DFT results

Ta2MoCo9 in P4/mmm
functional: r²SCAN
CIELAB lightness: 85
a* value: 0.00
CIELAB b*: 0.00
C* (CIELAB color): 0.00

Cs2PoI4 in I4/mmm, no. 139
functional: r2SCAN+rVV10
in-plane (ab) electron effective mass: 0.38 m_0
me* along c: 18 m_0

NbP3O9 in Cc
functional: r²SCAN
ΔE_hull: 76 meV atom⁻¹
cohesive energy: 5.55 eV atom⁻¹
theoretical density: 3.10 g cm⁻³

Cr3TiP6O24 in P1, no. 1
functional: r2SCAN+U
Js: 0.11 T

Y2SiO4Se in Pbcm, no. 57
functional: HSE
computed minimum direct energy gap: 3.65 eV
computed fundamental gap including spin–orbit effects: 3.59 eV

magnesium manganese niobium oxide MgMn6Nb4O18 in P3, no. 143
functional: r2SCAN+U
Bader volume averaged over Mg sites: 4.6 Å³
Bader volume averaged over Mn sites: 9.4 Å³
Bader volume averaged over Nb sites: 9.4 Å³
Bader volume averaged over O sites: 13.5 Å³

ScZr2Ru2 in Cmcm
functional: r²SCAN
stiffness coefficient c44: 88.7 GPa
stiffness coefficient c55: 54.5 GPa
stiffness coefficient c66: 73.0 GPa

LaNiAgGa2 intermetallic in P4/nmm, no. 129
functional: r²SCAN
remark: metallic, and in good metals electrons carry most of the heat
B/G: 3.08
longitudinal acoustic velocity: 4.16 km s⁻¹
transverse speed of sound: 1.98 km s⁻¹
average speed of sound: 2.23 km s⁻¹
ΘD: 248 K
minimum lattice thermal conductivity: 0.63 W m⁻¹ K⁻¹

VMnIrZn intermetallic in F-43m, no. 216
functional: r²SCAN
Zn 3d PDOS per atom integrated over occupied states: 9.9
barycentre of the filled part of the Zn 3d band referenced to the Fermi energy: -7.61 eV

TiTaCrIr intermetallic in F-43m, no. 216
functional: r²SCAN
Bader volume averaged over Ti sites: 9.2 Å³
Bader volume averaged over Ta sites: 14.0 Å³
Bader volume averaged over Cr sites: 13.1 Å³
Bader volume averaged over Ir sites: 22.8 Å³

SnN2F2 in Cm
functional: r2SCAN+rVV10
energy spacing of the two uppermost valence bands: 2.84 eV

TiNbGa intermetallic in P63/mmc, no. 194
functional: r²SCAN
partial DOS of Ti 3d states at EF per eV and Ti atom: 0.47
partial DOS of Nb 4d states at EF per eV and Nb atom: 0.59
partial DOS of Ga 4s states at EF per eV and Ga atom: 0.009
partial DOS of Ga 4p states at EF per eV and Ga atom: 0.073